DFT results

Crystal  Symmetry  Case  Functional  Remark  Result
vacuum-separated HfO₂ (110) slab containing 8 cation layers and constructed from the monoclinic structure (space group P21/c)  -  peroxo groups on both surfaces from 3 additional O per 38 Å² on each  r²SCAN+rVV10  the same calculation in HSE06 missed its lab check; the k-mesh can miss a band edge  mean bulk-based ionization potential (IP) of the top and bottom surfaces 7.99 eV
transition state of the gas-phase oxidative addition Pt(CH3)2(cod) + HCl → PtH(CH3)2(cod)Cl  -  singlet path; cod: 1,5-cyclooctadiene  ωB97X-D3(BJ)  -  imag. freq. (abs. value) 601 cm⁻¹; overall charge on the first reactant's atoms by Hirshfeld (stockholder) partitioning 0.23 e
complexation reaction [MoO₂(OH)₂(H₂O)] + C₂H₄O₂ → [MoO₂(C₂H₃O₂)(OH)(H₂O)₂] in water  -  ligand, in any protonation state: acetate  ωB97M-V/SMD//B3LYP-D4 with 12 explicit outer waters  not checked against measurements, and ωB97M-V/SMD's mean absolute error on binding constants is 1.8 log units  logarithm of the equilibrium constant (log_10 K) at 25 °C 3.8; standard Gibbs free energy of reaction at 25 °C -21.6 kJ/mol
interstitial hydrogen near the interface of a HfO₂/SiO₂ stack on Si₀.₇₅Ge₀.₂₅(001) strained to the Si lattice  -  defect 6.6 Å deep in Si₀.₇₅Ge₀.₂₅ from interface 4, bottom (001) face adjoining SiO₂, attached to 2 Si when its charge is +1 and 1 Si when it is -1  DFT-HSE06  one site in one model; a metastable level; this method missed its lab check  thermodynamic charge-state transition energy (0/-1) from the valence band top of Si₀.₇₅Ge₀.₂₅ 0.31 eV; conduction band minimum of Si₀.₇₅Ge₀.₂₅ minus the (0/-1) charge transition level 0.60 eV; E(0/-1) − EV, with EV of amorphous HfO₂ 3.79 eV; (0/-1) charge transition level below the CBM of amorphous HfO₂ 1.77 eV; E(0/-1) − EV, with EV of amorphous SiO₂ 4.36 eV; (0/-1) charge transition level below the CBM of amorphous SiO₂ 3.11 eV
reaction Y(OH)₂(g) + e⁻ → Y(OH)(g) + OH⁻(g)  -  -  PBE0-D3(BJ)//ωB97X-D3(BJ)  not checked against measurements  0 K thermochemical threshold energy 3.43 eV
TiN(111), with a full layer of O in the places of the next N, and H on one O in three, carrying the product of O-H* + MoO2Cl2 → O-MoO2Cl* + HCl  -  reaction MoO2Cl* + H2 → MoHOCl(OH)*, 0.93 nm² cell  r²SCAN+rVV10  the reference surface relaxed to a lower form; the surface rearranged as it relaxed  d_H-O (new bond, product state) 0.96 Å; d_Mo-H (new bond, product state) 1.69 Å
conversion of the ring species cyclo[CCHCH(O)CHCHCH]* to cyclo[CCCH(O)CHCHCH]* with release of H* onto Mo(321)  -  -  harmonic transition-state theory on rev-vdW-DF2  this method missed its lab check on barriers  log10 kf(200 °C) in s⁻¹ 12.5; log10 kf(300 °C) in s⁻¹ 12.7; log10 kf(400 °C) in s⁻¹ 12.8; log₁₀(k_−1/s⁻¹), reverse step, per site with θ = 1 for each reacting adsorbate, T = 300 °C 3.6
ZrCl4 adsorbed on amorphous SiO2 with 4.1 Si-CH3 per nm²  -  coverage 0.69 per nm², reacted: split into ZrCl3 (on O) and Cl (on Si), 1 Zr-Cl bond opened  rev-vdW-DF2//r²SCAN+rVV10  not checked against measurements; one small patch, and a learned potential made the glass; other products may be lower  energy of reactive adsorption from the gas phase, negative for exothermic adsorption -1.29 eV
I2 stacking fault on (0001) in a random wurtzite Ga0.833Al0.167N alloy  -  local composition same as the bulk alloy (unsegregated)  HSE06 on r²SCAN geometries  the same calculation in r2SCAN missed its lab check  fault energy per unit area 81.4 mJ/m²
SiH₂Cl₂* → SiH₂Cl* + Cl* on the Si-terminated NiSi₂(111) surface  -  -  harmonic transition-state theory on r²SCAN+rVV10//rev-vdW-DF2  the same calculation in rev-vdW-DF2 missed its lab check on barriers  log10 kf(200 °C) in s⁻¹ 5.2; log10 kf(300 °C) in s⁻¹ 6.4; log10 kf(400 °C) in s⁻¹ 7.2; log₁₀(k_−1/s⁻¹), reverse step, per site with θ = 1 for each reacting adsorbate, T = 300 °C -2.3; common logarithm of the reaction probability per molecule striking the surface from the gas at 300 °C -6.4
lone iron atom on a free-standing one-layer 1H-MoSe₂ membrane with one missing Se atom in the top face  -  -  r²SCAN+rVV10  this method missed its lab check  binding energy at the most stable site, relative to the free atom (positive = bound) 3.91 eV; energy of the transition state for crossing the sheet, with the free atom as zero -1.31 eV; energy relative to bulk Fe at its deepest site 0.97 eV; energy relative to bulk Fe at the transition state for passing through 3.58 eV; lowest-energy-site energy with respect to an adatom on the pristine monolayer -2.24 eV; energy change from an adatom on the pristine sheet to the transition state for crossing the sheet 0.36 eV
amorphous In-Ga-Zn-O (In:Ga:Zn = 2:1:2)  -  O atom (neighbours In at 2.09 Å (which has 5 O), In at 2.12 Å (4 O), In at 2.23 Å (6 O), In at 2.47 Å (7 O); 2.52 Å from the defect) at an O vacancy (charge 0; the missing O was bonded to 3 In; nearest metals In at 1.8 Å, In at 1.9 Å, In at 2.5 Å, In at 3.2 Å and Zn at 3.5 Å)  HSE06 ΔSCF on r²SCAN geometries  not checked against measurements; a learned potential made the glass  core-electron binding energy shift ΔCEBE of O 1s from the O mean in the defect-free film 0.07 eV
indium gallium zinc oxide (InGaZnO₄)  #10  Co incorporated on the Ga sublattice (CoGa), Ga and Zn ordered in rows, charge +1, spin 3/2, about Cs symmetry, nucleus: Ga with 5 O at 1.86 to 2.14 Å, 3.32 Å from the atom with the most spin, mean of 2 alike  DD-PBE0 on HSE06 geometries  the ground state is unsure  Voronoi spin population of the atom 0.005 electrons
the reaction CH3CO* → CH3C* + O* on Al-terminated RuAl(100)  -  -  r²SCAN+rVV10//rev-vdW-DF2  the same calculation in rev-vdW-DF2 missed its lab check  reaction barrier measured from the adsorbed reactant 0.79 eV
zero-bias junction of FE HfO₂(001) (Pca2_1) with N-terminated VN(111) on both sides  -  monodomain film of 8 cation layers, rocksalt VN electrodes strained to the film lattice, sharp interfaces, P relative to cubic fluorite  r²SCAN+rVV10  not checked against measurements; an electrode reconstructed  normal component of the electric field within the film (negative if directed against the polarisation) 9.1 MV/cm
wurtzite GaN  P63mc  Sc on Ga's site, neutral, 1e20 defects/cm³, 300 K, relaxation-time approximation  PBEsol (partly with r²SCAN force constants) + T-matrix and Boltzmann transport  the same calculation in r2SCAN missed its lab check; from a small supercell, whose images affect the defect strongly  frequency at which the cumulative κL reaches 50% of its total 2.8 THz; phonon mean free path (MFP) at which cumulative κ reaches 50% of the total 350 nm
tungsten silicide (WSi₂)  #139  Ru incorporated on the W sublattice (RuW)  PBEsol on r²SCAN geometries  not checked against measurements; may not be converged with the cell's size  defect formation energy of dissolved Ru, chemical potentials fixed by bulk Ru and bulk W 0.44 eV
Cu(111) with 1.1 F/nm² on the terrace  -  etch step *Cu + *F → CuF(g) (the Cu is an adatom, and takes F from the terrace), 0.88 nm² slab cell  RPBE//r²SCAN+rVV10  not checked against measurements  ΔE‡ 0.10 eV; Ea,rev (from the adsorbed products) 0.26 eV; overall activation energy with desorption included, taken as the largest climb from any state to a later one 1.71 eV
H loss from CH₂OH* to give CHOH* and H* on the Si-terminated (101̄1) facet of hexagonal-phase MoSi₂  -  -  RPBE//rev-vdW-DF2  not checked against measurements; the surface itself rearranges  reaction energy E_rxn, non-interacting separate adsorbates -0.05 eV
O_i point defect near the interface of a-HfO₂ on a-In₃GaZn₂O₈  -  0.4 Å into the amorphous In3GaZn2O8 from interface 1, bonded to 1 Hf + 1 O + 2 Zn at charge 0, bonded to 2 In + 2 Zn at charge -2  DFT-HSE06  one site in one model; a metastable level; not converged with the cell's size; this method missed its lab check; includes rebonding  vertical charge transition level above the VBM of amorphous In₃GaZn₂O₈ (charge -1 → -2) 2.72 eV; E_relax after vertical transition (-1 → -2) 1.71 eV; vertical charge transition level above the VBM of amorphous In₃GaZn₂O₈ (charge -2 → -1) -0.11 eV; E_relax after vertical transition (-2 → -1) 1.12 eV; configuration-coordinate difference ΔQ between the -1 and -2 charge states 8.4 amu^½ Å
Si₄O₅N₂ with an amorphous structure  -  one CO2 molecule, transition-state structure in a ring of 6 Si, 1 N and 5 O atoms at the bottleneck of a single cell, with a closest contact of 2.43 Å (C–O), centered 1.97 Å from the nearest atom in the unperturbed amorphous network  r²SCAN+rVV10  a learned potential made the glass; for the intact gas, which may also react with the glass  7th highest harmonic frequency of the guest (host atoms fixed) 220 cm⁻¹; 8th highest harmonic frequency of the guest (host atoms fixed) 160 cm⁻¹
reaction CH3C(CH3)CHC(CH3)CH3* → Hdmpd* + H* on Ru(10-15)  -  Hdmpd: 2,4-dimethyl-1,3-pentadiene  r²SCAN+rVV10//rev-vdW-DF2  the same calculation in rev-vdW-DF2 missed its lab check  reaction barrier measured from the adsorbed reactant 0.09 eV
vanadium silicide (VSi₂)  #180  vanadium antisite on the Si site  DFT-r2SCAN  -  defect relaxation volume (162-site supercell) 2.6 Å3; Q_Bader(V), antisite 0.68 e
monoclinic P21/c ZrO₂ doped with 6.25% Ge on the cation sites  -  in-plane cell vectors of the polar phase's (001) plane scaled by +1% biaxial strain, own orientation of lowest energy, one special quasi-random Zr₃₀Ge₂O₆₄ cell  r²SCAN+rVV10  -  monoclinic angle 98.7 degrees; average volume per cation 34.68 Å3; σin-plane, mean (+ tensile, − compressive) -2.2 GPa
the aqueous equilibrium [Zn(C5H7O2)(H2O)4]⁺ ⇌ [Zn(C5H7O2)(OH)(H2O)3] + H⁺  -  ligand, in any protonation state: acetylacetonate  LC-ωPBE-D3(BJ)/SMD//B3LYP-D4 with no outer waters and a literature proton hydration energy  the same calculation in ωB97M-V/SMD missed its lab check; the method's mean absolute error on like measurements is 4.1 log units  acidity constant pK_a at 25 °C 12.5
baddeleyite (ZrO₂)  -  interstitial Zn atom (Znᵢ), lowest-energy state along the hop path  DFT-HSE06  a rival form or path lies close; not checked against measurements  relaxation volume in charge state +2 with the Fermi level at the valence band maximum 7.6 Å3; relaxation volume of the defect with charge +2, electron chemical potential at the CBM 6.5 Å3
Ru₂Al₃ intermetallic  #139  Co incorporated on the Al sublattice (CoAl), Al (2a) site  DFT-PBEsol  not checked against measurements; it's magnetic in only some functionals  relative formation energy of Co (most stable site = 0) under extreme Ru-rich conditions, at which a native defect forms at no energy cost 0.25 eV; relative formation energy of Co (most stable site = 0) under extreme Al-rich conditions, at which a native defect forms at no energy cost 3.09 eV; relative formation energy of Co (most stable site = 0) at chemical potentials midway between the two limits 1.28 eV
appearance of Cl⁺ from gaseous NbF₄Cl under electron impact (co-products: NbF₄ + 2 e⁻)  -  -  B2GP-PLYP-D3(BJ)//ωB97X-D3(BJ)  not checked against measurements  0 K thermochemical threshold energy 16.53 eV
Si₃₂P₄O₇₄ supercell representing PSG with Si/P = 8  -  one CH4 molecule, single-cell bottleneck in a ring containing 9 silicon, 1 phosphorus and 10 oxygen atoms, center-to-nearest-atom distance 2.12 Å in the pristine glass, closest approach 2.07 Å between H and O  r²SCAN on r²SCAN+rVV10 geometries  not checked against measurements; the glass is a bond-switching model  permeation energy barrier ΔE_perm (top of the easiest pathway through the glass, with the free gas as zero) 1.59 eV; diffusion barrier (highest point on the lowest-barrier path through the glass, relative to the lowest-energy site) 1.68 eV
Si(001) 2×1 surface without co-adsorbates  -  reaction Cl* + H* → HCl(g) (recombinative desorption) at facing atoms of two dimer rows (Si-Cl and Ge-H), in-plane supercell area 2.36 nm²  r²SCAN+rVV10  this method missed its lab check on barriers; a state with two lone dangling bonds may have a lower, spin-polarized form  forward reaction barrier, Ea,fwd 1.97 eV; activation energy of the reverse reaction starting from the adsorbed products 0.07 eV; overall reaction barrier, maximum energy rise from any state to a subsequent state, including product desorption 2.29 eV
gaseous Co(C12H13)2 (C12H13 has SMILES Cc1cc2c(C)ccc(C)[c-]2c1)  -  from the crystal with space group P-1, 1 formula unit per primitive cell  rev-vdW-DF2  -  permanent electric dipole moment (μ) 0.00 D; mean Co-C bond length 2.101 Å
Si3Ge (P-4m2) with B on 4.17% of the Si sites (1.5×10²¹ cm⁻³)  -  ordered alloy, periodic array of neutral dopants, site beside 4 Si, at the undoped r2SCAN lattice, site symmetry -42m, no spin-orbit coupling  LAK on r²SCAN geometries  the same calculation in HSE06 missed its lab check; another form is close in energy, and other methods may prefer it  hole optical mass 0.391 mₑ; unscreened plasma energy ħω_p 2.31 eV